triclinic magnesium mercury arsenide MgHg3As16 in P1, temperature: 600, bands: hse06, carriers: holes, doping: 19 by AMSET without the carriers' screening of phonons (r2SCAN's bands fitted to HSE06's, with spin-orbit coupling) → Seebeck coefficient calculated with AMSET at 600 K and a hole concentration of 10¹⁹ cm⁻³ 456 μV K⁻¹, peak thermoelectric power factor (PF) for holes calculated with AMSET at 600 K 9.8 μW/(cm K²), doping-optimised p-type AMSET power factor along the most favourable axis at 600 K 16.5 μW/(cm K²), AMSET p-type PF_best/PF_worst at 600 K and the optimal doping for the best axis 5.7, p-type zT_max at 600 K for an assumed κ_lat 0.43
triclinic LaNaP4S12Sn2 in P1 by r2SCAN meta-GGA → volumetric mass density 3.25 g cm⁻³, energy above the convex hull of competing phases 7 meV per atom, cohesive energy E_c 3.80 eV/atom
cubic scandium tantalum carbide ScTa3C4 in Pm-3m by r2SCAN, from the optical spectrum → intraband plasma energy ħω_p 6.53 eV
TlTaO3 in Fd-3m, (111) surface by r2SCAN meta-GGA → surface energy σ 0.9 J/m²
trigonal In2PTe in P-3m1 by r2SCAN+rVV10 → bulk modulus 33 GPa
tetragonal Sb3TeZn4 in I-42m by r2SCAN+rVV10 → spectral width of the transparent region above the lowest plasmon frequency 0.00 eV, hyperbolic bandwidth 0.00 eV, CIE 1976 a,b chroma 49, lightness index L* 66, a* 21, CIE b* 44
orthorhombic calcium carbide CaC7 in Cmmm by DFT (PBEsol) → total magnetic moment per atom 0.0 μB per atom
HBO in Pmmn, (010) surface by r2SCAN+rVV10 (remark: perhaps lowered by a distortion) → surface energy σ 0.1 J/m²
monoclinic FGa3HO6Sc2 in P2/m, temperature: 300 by r2SCAN meta-GGA → κ_ph ∥ c (300 K, BTE, r2SCAN) 5.80 W m-1 K-1
monoclinic rubidium bismuth antimonide RbBiSb in C2/m by r2SCAN meta-GGA → shear modulus 5 GPa, modulus of elasticity in tension 13 GPa
orthorhombic ruthenium osmium boride RuOs2B6 in Pmmn by r2SCAN meta-GGA → bulk modulus 315 GPa
rhombohedral magnesium hafnium nitride Mg3Hf2N4 in R-3m, wavelength: 633, thickness: 10 by DFT (PBEsol) → plasma energy (minimum over polarisation directions) 1.64 eV, middle principal plasma frequency normalised by the highest 1, optical reflectance for 633 nm light 16 %, −Re(ε)/Im(ε) at a wavelength of 633 nm 0.00, lightness index L* 49, a* 3
tetragonal indium aluminum antimonide InAl4Sb5 in I-4 by DD-r2SCANH with spin-orbit coupling → smallest vertical gap relative to the band gap E_g, both from DD-r2SCANH 0.27 eV
tetragonal hafnium titanium nitride HfTi4N5 in I4/m, spin-orbit: if heavy by Eliashberg theory (on r2SCAN's linear response, with PBEsol's spin-orbit correction) → superconducting T_c within the isotropic approximation to Eliashberg theory 13.5 K, superconducting transition temperature from anisotropic Eliashberg theory in r2SCAN, including any correction for spin-orbit coupling 14.0 K, electron-phonon coupling strength 0.84, α²F-weighted log-average phonon energy from r2SCAN, including any correction for SOC 29.7 meV, Sommerfeld coefficient γ (r2SCAN, SOC-corrected where applicable) 18.52 mJ/(mol K²), intrinsic London penetration depth from r²SCAN, with any correction for spin-orbit coupling 38 nm
tetragonal Ba-La-Ir compound Ba3LaIr in P4/mmm by r2SCAN, from the optical spectrum → intraband plasma energy ħω_p 1.97 eV
orthorhombic In4Se2Te in Pnnm by r2SCAN+rVV10 → shear modulus 18 GPa, modulus of elasticity in tension 46 GPa
tetragonal Al2GeMgSe2 in I-4m2 by r2SCAN+rVV10 → volumetric mass density 3.50 g cm⁻³, energy above the convex hull of competing phases 40 meV per atom, cohesive energy E_c 3.87 eV/atom
triclinic gadolinium yttrium oxide Gd3Y5O12 in P1 by HSE06 hybrid DFT → calculated E_gap 5.4 eV
BiScSe2 in R-3m by r2SCAN+rVV10, for the best-conducting or the mean polarisation → ħω at interband Im ε = 1 (best-conducting or mean polarization) 1.22 eV, first plasmon energy E_p (best-conducting or mean polarisation) 1.37 eV
rhombohedral CF7N in R3m by HSE06 hybrid DFT → calculated lowest direct bandgap 9.53 eV
hexagonal zirconium niobium oxide ZrNb3O6 in P6_322, (10-10) face by r2SCAN meta-GGA → E_vac − E_F 3.2 eV
KBaTiNbO6 in Pm by r2SCAN meta-GGA → high-frequency dielectric constant ε_∞ 5.10, lowest zone-centre optical mode frequency 111 cm-1, frequency of the highest optical mode at the Γ point (LO–TO splitting included) 838 cm-1, average polar-mode frequency ⟨ω⟩ 175 cm-1
monoclinic AlCaLu3O9Si in P2_1/c by r2SCAN meta-GGA → formation energy per atom -3.6 eV/atom
orthorhombic GaAlCl4 (gallium(I) tetrachloroaluminate) in Pnna by HSE06 hybrid DFT → calculated E_gap 5.4 eV
tetragonal strontium lanthanum oxide Sr21La6O26 in I4/mmm, (111) face by r2SCAN meta-GGA → surface energy σ 0.7 J/m²
orthorhombic vanadium telluride VTe3 in Cmcm by Meep, on r2SCAN+rVV10 → wire-grid PER at 248 nm 20.2 dB, wire-grid polarizer transmittance at 248 nm 46 %
NaMoO2 in P-1, temperature: 900, bands: hse06, carriers: electrons, doping: 19 by AMSET without the carriers' screening of phonons (r2SCAN's bands fitted to HSE06's, with spin-orbit coupling) → μ_n at 900 K from AMSET 3 cm²/Vs, AMSET electron mobility along the second-best axis at 900 K 2 cm²/Vs, relative contribution of polar optical phonons to electron scattering in the pure crystal at 900 K 97 %, Fröhlich scattering rate for electrons in the pristine material at 900 K 354.1 per ps, AMSET carrier mobility at an n-type doping level of 10¹⁹ cm⁻³ and T = 900 K 2 cm²/Vs, electron conductivity σ_n at 900 K (10¹⁹ electrons/cm³, AMSET) 4 S/cm
4H-silicon carbide by r2SCAN with the gap of HSE06, with independent particles → thin-film extinction coefficient (k) at λ = 532 nm 0.00, film RI at 532 nm 2.58
delafossite AlAuO2 in R-3m by r2SCAN meta-GGA → volumetric mass density 9.54 g cm⁻³, energy above the convex hull of competing phases 15 meV per atom, cohesive energy E_c 5.26 eV/atom
hexagonal titanium niobium oxide Ti2NbO3 in P-62m by r2SCAN+U → largest local moment 0.76 μB, J_s 0.00 T, modulus of the electron spin polarization P(E_F) 0.00 %, energy by which FM order is favored over the best competing order -107 meV per magnetic atom
CuAu2NbTeSe3 in Cm, temperature: 600, bands: hse06, carriers: electrons, doping: 19 by phonons at Γ and the response to a field (r2SCAN) → static dielectric constant used in AMSET 8.6, effective polar optical phonon energy ħω_po 16 meV
orthorhombic lanthanum ruthenium boride La3Ru8B6 in Fmmm by Meep, on r2SCAN → wire-grid PER at 365 nm 34.9 dB, wire-grid polarizer transmittance at 365 nm 64 %